{"compound": "CoNiSi", "space_group": "Pnma", "method": "optB86b-vdW", "mean density of states in a window of roughly ±0.4 eV centred on EF [states/eV per atom]": 0.787}
{"compound": "Zn₅Y₂Si", "space_group": "P2₁/m, monoclinic", "method": "r²SCAN", "mean density of states in a window of roughly ±0.4 eV centred on EF [states/eV per atom]": 0.327}
{"compound": "VTi₆ZrN₄", "space_group": "Amm2, orthorhombic", "system": "neutral v_Ti (site 2 of 3), 24-atom cell", "method": "GGA-PBEsol", "mean density of states in a window of roughly ±0.4 eV centred on EF [states/eV per atom]": 0.604}
{"compound": "Al₂Zn₂MgCa", "space_group": "P3̄m1, trigonal", "method": "r2SCAN+SOC", "mean density of states in a window of roughly ±0.4 eV centred on EF [states/eV per atom]": 0.348}
{"compound": "HfScN₂", "space_group": "P4/mmm, tetragonal", "system": "Zr_Hf, 1 in 8", "method": "HSE", "mean density of states in a window of roughly ±0.4 eV centred on EF [states/eV per atom]": 0.186}
{"compound": "YLaP₂", "space_group": "R3̄m, rhombohedral", "system": "Se_P, 7.14% Se", "method": "GGA-PBEsol", "mean density of states in a window of roughly ±0.4 eV centred on EF [states/eV per atom]": 0.138}
{"compound": "Sc2Ir5B4", "space_group": "Fmmm", "system": "neutral Ir vacancy (site 2 of 3), 33-atom cell", "method": "r²SCAN", "mean density of states in a window of roughly ±0.4 eV centred on EF [states/eV per atom]": 0.349}
{"compound": "Sc₆Se₅S", "space_group": "C2/m, monoclinic", "system": "neutral V_Sc (site 2 of 2), 36-atom cell", "method": "r²SCAN", "mean density of states in a window of roughly ±0.4 eV centred on EF [states/eV per atom]": 0.431}
{"compound": "NbTaVC₃", "space_group": "P3m1, trigonal", "system": "neutral v_Ta (site 2 of 2), 48-atom cell", "method": "BEEF-vdW", "mean density of states in a window of roughly ±0.4 eV centred on EF [states/eV per atom]": 0.388}
{"compound": "Nb₃ZrCN₃", "space_group": "P3m1, trigonal", "method": "HSE", "mean density of states in a window of roughly ±0.4 eV centred on EF [states/eV per atom]": 0.317}
{"compound": "HfZr5NbN7", "space_group": "R3m", "system": "neutral Hf-on-Zr antisite (site 1 of 5), 42-atom cell", "method": "r2SCAN+SOC", "mean density of states in a window of roughly ±0.4 eV centred on EF [states/eV per atom]": 0.323}
{"compound": "Ga₂BaGe₂", "space_group": "P3̄m1, trigonal", "system": "Cu_Ge, 25% Cu", "method": "GGA-PBEsol", "mean density of states in a window of roughly ±0.4 eV centred on EF [states/eV per atom]": 0.411}
{"compound": "alpha-SnO", "space_group": "P4/nmm, tetragonal", "system": "Br_O, 1 in 16", "method": "HISS", "mean density of states in a window of roughly ±0.4 eV centred on EF [states/eV per atom]": 0.095}
{"compound": "Fe₃O₄", "space_group": "I4₁/amd, tetragonal", "lab value": "Fe3O4 (Fd-3m): ordered moment 4 μB (powder, for Fe, 298 K, A (tetrahedral) site, room temperature uncertain)", "method": "r²SCAN", "mean density of states in a window of roughly ±0.4 eV centred on EF [states/eV per atom]": 0.477, "DOS spin polarization near EF [%]": -99.90, "largest on-site spin moment [μB]": 3.962}
{"compound": "CuPdLa₂Ge₂", "space_group": "P6̄m2, hexagonal", "system": "Si_Ge (next to 3 Pd), 25% Si", "method": "GGA-PBEsol", "mean density of states in a window of roughly ±0.4 eV centred on EF [states/eV per atom]": 0.670}
{"compound": "ZnAgIrLa₂", "space_group": "P1̄, triclinic", "system": "neutral Zn_La (3-fold site), 30-atom cell", "method": "rev-vdW-DF2", "mean density of states in a window of roughly ±0.4 eV centred on EF [states/eV per atom]": 0.635}